Simulation summary

Task: estimate the HSE result for ordered W<sub>0.5</sub>Mo<sub>0.5</sub>Ge<sub>0.5</sub>Si<sub>1.5</sub> in #63.
Answer: average DOS within approximately ±0.4 eV of the Fermi level 0.068 states/eV per atom